Simulation summary

Mo deposition via MoCl5(g) + 5/4 SiH4(g) → Mo(s) + 5/4 SiCl4(g) + 5/2 H2(g)
functional: RPBE//rev-vdW-DF2
remark: this method missed its lab check, putting depositions too far uphill
ΔE_rxn (electronic): -2.95 eV
Gibbs free energy change at 200 °C for gaseous reactants and products each at 1 bar: -3.61 eV
Gibbs free energy change at 300 °C for gaseous reactants and products each at 1 bar: -3.74 eV
Gibbs free energy change at 400 °C for gaseous reactants and products each at 1 bar: -3.86 eV

the reaction WCl6(g) + 2 NH3(g) → W(s) + N2(g) + 6 HCl(g)
functional: optB88-vdW//rev-vdW-DF2
remark: this method missed its lab check, putting depositions too far uphill
ΔE_rxn (electronic): 3.23 eV
Gibbs free energy change at 200 °C for gaseous reactants and products each at 1 bar: -0.05 eV
Gibbs free energy change at 300 °C for gaseous reactants and products each at 1 bar: -0.60 eV
Gibbs free energy change at 400 °C for gaseous reactants and products each at 1 bar: -1.16 eV

reaction 5 Mo((CH3)3CN)2(N(CH3)2)2(g) + Si3H8(g) → Mo5Si3(s) + 10 CH3C(CH2)CH3(g) + 20 HCN(g) + 29 H2(g)
functional: RPBE//rev-vdW-DF2
remark: this method missed its lab check, putting depositions too far uphill
ΔE_rxn (electronic): 32.56 eV
Gibbs free energy change at 200 °C for gaseous reactants and products each at 1 bar: -10.48 eV
Gibbs free energy change at 300 °C for gaseous reactants and products each at 1 bar: -17.89 eV
Gibbs free energy change at 400 °C for gaseous reactants and products each at 1 bar: -25.34 eV

Ni(s) formation from Ni(CH2CHCH2)2(g) and 3 N2H4(g) with 6 HCN(g) and 8 H2(g) as by-products
functional: RPBE//rev-vdW-DF2
remark: this method missed its lab check, putting depositions too far uphill
ΔE_rxn (electronic): 5.41 eV
Gibbs free energy change at 200 °C for gaseous reactants and products each at 1 bar: -3.10 eV
Gibbs free energy change at 300 °C for gaseous reactants and products each at 1 bar: -4.45 eV
Gibbs free energy change at 400 °C for gaseous reactants and products each at 1 bar: -5.82 eV